* Fe3Ni3Si2 (space group Pmmm, orthorhombic), -1% biaxial strain in the (100) plane: DFT (PBE) net spin moment 0.81 μB per atom